We ran GGA-PBEsol on B2CV6 (R-3) (remark: doubtful: the cell and its end members may not have kept one structure) and found that its CV$_2$–BV$_2$ mixing energy (P$\bar{3}$m1 endmembers as reference) is 4.576 meV/atom.
We ran LDA on CaMgAl4 (F-43m) and found that its electronic DOS in a window of about ±0.4 eV centered on the Fermi energy is 0.545 states/eV per atom.
When a (11$\bar{2}$0)-oriented CaNiO$_3$ surface (No. 167) (slab thickness = 8.0 Å) is calculated with GGA-PBEsol, the specific surface energy is 1.01 J/m².
We ran SCAN on substitutional Ag on the Rh site (site 2 of 3) in W$_4$Rh$_5$Zn (No. 123) (10% Ag-doped) and found that its electronic DOS in a window of about ±0.4 eV centered on the Fermi energy is 0.507 states/eV per atom.
We ran LDA on the (11-20) surface of La2NiZnO6 (R-3) (8.2 Å film) and found that its electron affinity χ is 5.91 eV.
We ran GGA-PBEsol on a neutral Pt-on-Mg antisite in Mg3Y3IrPt2 (P31m) (27-atom cell) and found that its electronic DOS in a window of about ±0.4 eV centered on the Fermi energy is 0.612 states/eV per atom.
When SrIn$_6$Ga$_2$ (No. 123) is calculated with r²SCAN, the a-axis lattice constant is 4.556 Å and the c-axis length is 11.08 Å.
We ran HSE06 on NiAg$_7$ (No. 69) and found that its theoretical band-gap energy is 0.00 eV.
When substitutional Zn on the Mg site in Sr$_2$Mg$_2$SiGe (No. 99) (1 in every 8 substituted) is calculated with GGA-PBEsol, the substitutional energy is 0.29 eV.
When CaMg$_5$Ga$_2$ (No. 71) is calculated with LDA, the electronic DOS in a window of about ±0.4 eV centered on the Fermi energy is 0.381 states/eV per atom.
When Si substituting for Ga (12-fold site) in Y7Ga3N2 (P2/m) (1 in 6) is calculated with GGA-PBEsol, the substitutional energy is -0.04 eV.
When substitutional Pd on the Rh site (site 1 of 3) in Zr$_3$MoRh$_2$ (No. 164) (1 in every 12 substituted) is calculated with GGA-PBEsol, the electronic DOS in a window of about ±0.4 eV centered on the Fermi energy is 0.603 states/eV per atom.